Simulation summary

Within r2SCAN+rVV10, Hf1 Na4 Te4 (space group #121) is found to have an in-plane (ab) hole effective mass of 3.0 mₑ and a hole mass parallel to the c-axis of 5.7 mₑ.
Within DFT-r2SCAN, Li2 O4 Pu1 (space group #62) is found to have a hole effective mass along b of 2.5 mₑ and a hole mass parallel to the c-axis of 2.7 mₑ.
Br4 Li1 Np1 (space group #74) was studied in r2SCAN+rVV10, where its hole mass parallel to the c-axis equals 17 mₑ, its hole effective mass along b equals 21 mₑ and its a-axis hole mass m_h,a equals 34 mₑ.
Within r2SCAN+rVV10, Cs1 Rb1 Sn1 Te3 (space group #2) is found to have a hole effective mass at 12° from the a axis of 0.44 mₑ, an effective hole mass along a direction tilted 11° from the c axis of 4.5 mₑ and a hole mass 9° off the (010) normal of 14 mₑ.
Within DFT-r2SCAN, Cu1 F6 Hg1 K2 (space group #87) is found to have an in-plane (ab) hole effective mass of 4.2 mₑ and a hole mass parallel to the c-axis of 1.8 mₑ.
Hf1 O6 Pt1 Sr2 (space group #14) was studied in DFT-r2SCAN, where its hole effective mass along b equals 2.7 mₑ, its effective hole mass along a direction tilted 3° from the c axis equals 3.1 mₑ and its hole effective mass at 3° from the normal to the bc plane equals 3.2 mₑ.
C₁₀H₁₆N₂S₄ (space group #2) was studied in r2SCAN+rVV10, where its effective hole mass along a direction tilted 13° from the c axis equals 17 mₑ and its hole effective mass at 14° from the a axis equals 29 mₑ.
As1 Na1 O9 W2 (space group #19) was studied in DFT-r2SCAN, where its a-axis hole mass m_h,a equals 1.9 mₑ, its hole mass parallel to the c-axis equals 16 mₑ and its hole effective mass along b equals 47 mₑ.
Within r2SCAN+rVV10, C11H20AuClN2 (space group C2/c) is found to have a hole effective mass along b of 13 mₑ, a m_h* at 15° from [101̄] of 13 mₑ and a m_h* at 17° from [101] of 17 mₑ.
I1 O2 Pa1 (space group #63) was studied in r2SCAN+rVV10, where its a-axis hole mass m_h,a equals 0.50 mₑ, its hole mass parallel to the c-axis equals 9.8 mₑ and its hole effective mass along b equals 23 mₑ.
Within r2SCAN+rVV10, As2 O3 (space group #4) is found to have a m_h* at 15° from [101̄] of 1.2 mₑ, a hole effective mass along b of 1.4 mₑ and a m_h* at 11° from [101] of 3.0 mₑ.
Within r2SCAN+rVV10, Rb3HClF (space group P21/m) is found to have a hole effective mass along b of 3.3 mₑ and an a-axis hole mass m_h,a of 9.6 mₑ.
Within DFT-r2SCAN, beta-GaO(OH) (space group #31) is found to have a hole mass parallel to the c-axis of 1.3 mₑ, an a-axis hole mass m_h,a of 6.0 mₑ and a hole effective mass along b of 12 mₑ.
Within r2SCAN+rVV10, NbC₂H₆SeCl₅ (space group #36) is found to have a hole effective mass along b of 1.8 mₑ, an a-axis hole mass m_h,a of 3.7 mₑ and a hole mass parallel to the c-axis of 16 mₑ.
In1 La1 O3 (space group #74) was studied in DFT-r2SCAN, where its a-axis hole mass m_h,a equals 0.54 mₑ, its hole mass parallel to the c-axis equals 0.81 mₑ and its hole effective mass along b equals 36 mₑ.
Al1 O6 Ta1 Ti1 (space group #163) was studied in DFT-r2SCAN, where its in-plane (ab) hole effective mass equals 3.4 mₑ and its hole mass parallel to the c-axis equals 0.46 mₑ.
Within r2SCAN+rVV10, Ga2 Mg2 Se5 (space group #164) is found to have an in-plane (ab) hole effective mass of 1.2 mₑ.
Within DFT-r2SCAN, B2 Ba3 O6 (space group #12) is found to have a hole effective mass along b of 1.3 mₑ, a hole effective mass at 12° from the a axis of 3.1 mₑ and a hole effective mass at 12° from the c* axis of 13 mₑ.
Dy3 Nd1 S6 (space group #11) was studied in DFT-r2SCAN, where its m_h* at 3° from [101̄] equals 0.35 mₑ, its hole effective mass along b equals 1.4 mₑ and its m_h* at 4° from [101] equals 2.0 mₑ.
Within r2SCAN+rVV10, SrLaAgTe3 (space group P21/m) is found to have a hole effective mass along b of 0.29 mₑ, a hole effective mass at 5° from the normal to the bc plane of 5.1 mₑ and an effective hole mass along a direction tilted 5° from the c axis of 19 mₑ.
H2 I1 Tb1 (space group #166) was studied in r2SCAN+rVV10, where its in-plane (ab) hole effective mass equals 0.29 mₑ and its hole mass parallel to the c-axis equals 5.8 mₑ.
C2 In1 Li1 O6 (space group #148) was studied in DFT-r2SCAN, where its in-plane (ab) hole effective mass equals 2.3 mₑ and its hole mass parallel to the c-axis equals 23 mₑ.
Mg2 S8 Sc3 V1 (space group #166) was studied in DFT-r2SCAN, where its in-plane (ab) hole effective mass equals 7.7 mₑ and its hole mass parallel to the c-axis equals 5.2 mₑ.
Within r2SCAN+rVV10, C₁₁H₁₀Cl₂N₂NiO (space group #2) is found to have a m_h* at 9° from [11̄0] of 2.1 mₑ, a hole effective mass at 17° from the c* axis of 3.9 mₑ and a m_h* at 13° from [111] of 14 mₑ.